Computed values

WMo intermetallic in C2/m (+1% [010] uniaxial strain) was studied in DFT (PBEsol), where its maximum first-shell bond length around tungsten equals 2.741 Å and its average Poisson strain equals -0.293 %.
the lead calcium cadmium oxide PbCaCd2O4 in P4/mmm was studied in MACE-MPA-0 (machine-learned potential) (remark: without LO-TO splitting), where its highest phonon wavenumber at q = 0 (without LO–TO splitting) equals 519 cm^-1.
Within PET-OMat-S (machine-learned potential), B6PSb5 in P3m1 is found to have a volume per atom of 17.2 Å3/atom.
the lead magnesium tin telluride Pb2MgSn2Te5 in P4mm was studied in PET-MAD-S 1.6 (machine-learned potential) (remark: without LO-TO splitting), where its highest phonon wavenumber at q = 0 (without LO–TO splitting) equals 203 cm^-1.
the cobalt nickel silicide CoNi4Si10 in R-3m (uniaxial [0001] strain of +2%, laterally clamped) was studied in DFT (PBEsol), where its mean nearest-neighbour (NN) spacing equals 2.320 Å, its minimum first-shell coordination distance d_min of Si equals 2.291 Å and its maximum first-shell bond length around silicon equals 2.677 Å.
Within DFT-LDA, the hafnium titanium osmium arsenide HfTiOs2As2 in Amm2 (ε_biax = +1% in the (100) plane, all other strains zero) (remark: doubtful: the average over energy may be far from the value at the Fermi level itself, and can even change the other way) is found to have an electronic density of states near the Fermi level (within about 0.4 eV) of 0.596 states/eV per atom.
2H delafossite AlCuO2 (at 3 GPa) was studied in GW (G0W0@PBE), where its theoretical band gap equals 3.00 eV.
Within PBE0, Mg2SSe in R-3m is found to have a theoretical band gap of 3.63 eV.